DFT results

LaRuH5 in Immm / DFT-r2SCAN / volume: 9.6 Å³ per atom